Simulation summary

Task: estimate the PBEsol ΔSCF on r2SCAN+rVV10 geometries result for a surface W atom (bonded to 10 W, and to C of the adsorbate; 0.1 Å above the adsorbate-free surface's top heavy atom; one of 2 alike) beside intact adsorbed CoCp(CO)2 on bare W(110) (coverage 0.88 per nm²) (remark: its lab check passed, but had no case like this; at best metastable, as a reacted form is lower).
Answer: EB(W 4f7/2) (EF = 0, calibrated to one experimental line) 31.38 eV and W 4f7/2 core-level shift with respect to the substrate line -0.02 eV